TASK run on Be2Zn3S5 (R3m), at 2.5 GPa finished: calculated energy band gap = 3.97 eV
DFT (PBEsol) run on lithium manganese arsenide LiMnAs (P4/nmm), biaxially strained by -0.5% in the (100) plane finished: net magnetic moment μ = 0.00 μB/atom
MACE-MPA-0 (machine-learned potential) run on V3WSi2C6 (P3m1) finished: V/N = 11.4 A^3/atom
r²SCAN+rVV10+SOC run on scandium indium sulfide ScInS2 (P63/mmc), biaxially strained by +0.5% in the (10-10) plane finished: average electron effective mass = 0.42 m₀
optB88-vdW run on V-Rh-Co compound V2RhCo (P4/mmm), keeping the V2RhPt lattice finished: D(E) averaged from about 0.2 eV below to about 0.2 eV above EF = 1.313 states/eV per atom, average vF = 3.082 10⁵ m/s
PBEsol+D3(BJ) run on AgBSe2 (I-42d) finished: formation energy = -0.03 eV per atom
HSE06+D3(BJ) run on C4H8N2S4 (C2/m) finished: average electron effective mass = 1.53 m₀
GW (G₀W₀@PBEsol) run on KrF3 (P21/c), at 1 GPa finished: calculated energy band gap = 6.14 eV
HSE06+D3 run on C3H3ClN2O3 (P21/m) finished: calculated energy band gap = 4.43 eV
rev-vdW-DF2 run on Si2Se3 (P-31m) finished: bulk modulus = 37 GPa
MACE-MPA-0 (machine-learned potential) run on scandium cesium molybdenum oxide ScCsMo2O8 (P-3m1) finished: lowest optical-branch frequency at the BZ center (negative for an imaginary mode) = 26.42 cm-1
DFT (PBEsol) run on Nb-Ni-Pd compound NbNi5Pd3 (Imm2) finished: formation energy = -0.15 eV per atom
PBEsol+SOC run on TiPd2 (I4/mmm), +3% uniaxial strain along [100] finished: D(E) averaged from about 0.2 eV below to about 0.2 eV above EF = 0.608 states/eV per atom, average vF = 3.511 10⁵ m/s
DFT (PBEsol) run on gadolinium copper oxide Gd2CuO4 (I4/mmm), at 2 GPa finished: net magnetic moment μ = 2.00 μB/atom
r²SCAN+SOC run on ordered LaLiHf0.5Zr0.5Pt2 (C222) finished: formation energy = -0.90 eV per atom
DFT (PBEsol) run on Rb3TaSeTe3 (R3m) finished: formation energy = -0.81 eV per atom